First-principles data

Calculations on a pair made of a substitutional W impurity at the Hf site and a substitutional Si impurity at the Hf site in HZO (Pc, No. 7) (polar orthorhombic phase, Hf and Zr in alternate (001) planes, charge +1, spin 1/2, about C1 symmetry, nucleus: O with 1 W at 1.87 Å and 2 Zr at 2.09 to 2.16 Å, 1.87 Å from the atom with the most spin) with HSE06 yield a ¹⁷O isotropic hyperfine coupling constant of 3.46 MHz, an A_dip(¹⁷O) (A∥ = A_iso + 2A_dip) of -3.80 MHz, a ¹⁷O NQCC of 2.73 MHz, a quadrupolar asymmetry parameter η_Q of 0.56, an integrated spin magnetization in the atom's Voronoi volume of 0.013 electrons and a N_s↑ − N_s↓ in the atom's PAW sphere of -0.001 electrons.